Calculated properties

hydroxylated monoclinic HfO2(-111), with 2.3 terminal OH and 2.3 bridging OH per nm², reaction [C6H6N]* + Ru(EtCp)2 → EtCp* + [C6H6N]Ru(EtCp) (Ru(EtCp)2 = bis(ethylcyclopentadienyl)ruthenium) at a full inhibitor layer of aniline (bound by aniline + OH* → C6H6N* + H2O; 4.6 per nm²), less one molecule per cell,, 1.31 nm² cell, gas at 10 Pa by transition-state theory on r²SCAN+rVV10 (remark: not checked against measurements; from a constrained structure, not a true saddle; with estimated vibrations) → log10 of the pre-exponential factor for the reaction from the adsorbed state in s⁻¹ at 250 °C 13.2, log10 of the rate constant from the adsorbed state in s⁻¹ at 250 °C -47.9
bare Cu(111), reaction Ru(EtCp)(dmpd) → Ru(dmpd)* + EtCp* (Ru(EtCp)(dmpd) = (2,4-dimethylpentadienyl)(ethylcyclopentadienyl)ruthenium) at a full inhibitor layer of 3-hexyne (bound by hexyne → C6H9* + ½ H2; 2.7 per nm²), 1.48 nm² cell, gas at 10 Pa by transition-state theory on r²SCAN+rVV10 (remark: not checked against measurements; a surface atom is drawn up, over an unknown barrier; from a constrained structure, not a true saddle; with estimated vibrations) → log10 of the pre-exponential factor for the reaction from the adsorbed state in s⁻¹ at 250 °C 13.6, log10 of the rate constant from the adsorbed state in s⁻¹ at 250 °C -20.4